First-principles data

At the rev-vdW-DF2 level, Ti(HN(CH3)2)N adsorbed on N/Ti-terminated TiN(100) shows a shortest adsorbate-to-substrate Ti–N bond distance of 1.95 Å, a shortest Ti(adsorbate)–Ti(surface) bond length of 2.75 Å, a shortest adsorbate-to-substrate N–Ti bond distance of 1.89 Å, a longest Ti-N bond length in the adsorbate of 2.25 Å and a carbon–nitrogen bond length in the adsorbate of 1.48 Å.